Calculated properties

Formula  Case  Method  Remark  Shortest Ga-O bond distance [angstrom]  Longest Ga–O bond length [angstrom]  Gallium–carbon bond distance to the adsorbate [angstrom]
clean amorphous InGaZnO4 surface  surface Ga atom (bonded to 4 O, and to C of the adsorbate; 0.9 Å below the adsorbate-free surface's top heavy atom) beside intact adsorbed MgCp2, adsorbed at an areal density of 0.86/nm²  r²SCAN+rVV10  one small patch, and a learned potential made the glass; partly dissociated, with a bond stretched by over 18%; at best metastable, as a reacted form is lower  1.88  2.02  2.28